1. orthorhombic CdMnTe2 (space group Pmm2, orthorhombic): PBEsol+SOC (remark: not the ground state) largest spin moment on one atom 4.325 μB, largest orbital moment on one atom, in size 0.027 μB
2. monoclinic RbK2TlBr4 (space group P2/m, monoclinic), keeping the RbK2TlCl4 lattice: r²SCAN computed smallest direct gap 4.184 eV
3. hexagonal BaCa5Sr2Ta4O18 (space group P-6, hexagonal): MACE-MPA-0 (machine-learned potential) energy of formation -3.19 eV/atom
4. monoclinic Zn3CdSSe2Te (space group Pm, monoclinic): GGA-PBEsol energy of formation -0.56 eV/atom
5. orthorhombic Co4CuAgAl2 (space group Cmmm, orthorhombic), biaxial ε_∥ = +4.5%, (001) plane: WC density of states within about 0.2 eV of the Fermi level 1.255 states/eV per atom, spin polarisation near the Fermi level -74.97 %, largest spin moment on one atom 1.208 μB, energy relative to the unstrained cell 34.91 meV/atom, mean in-plane stress, positive in tension 9.932 GPa
6. trigonal YAgTe2 (space group P-3m1, trigonal): r²SCAN volume 28.9 Å³/atom
7. monoclinic SrCa2PbTeSe3 (space group Pm, monoclinic): evGW@r2SCAN computed band gap 3.33 eV
8. HfZr2Pt3Zn3 (space group Amm2): HSE computed band gap 0.00 eV
9. orthorhombic TaIr5 (space group Cmmm, orthorhombic), biaxially strained by +1.5% in the (001) plane, cell otherwise fixed: HSE density of states within about 0.2 eV of the Fermi level 0.400 states/eV per atom, energy relative to the unstrained cell 16.67 meV/atom, mean in-plane stress, positive in tension 11.76 GPa
10. NiCu2 (space group I4/mmm), on the lattice of PdCu2: HSE computed band gap 0.00 eV
11. cubic VRuP (space group F-43m, cubic): M08-HX computed band gap 3.43 eV
12. ZrNiGe half-Heusler, biaxial ε_∥ = +3%, (001) plane: GGA-PBEsol energy relative to the unstrained cell 25.24 meV/atom, mean in-plane stress, positive in tension 7.918 GPa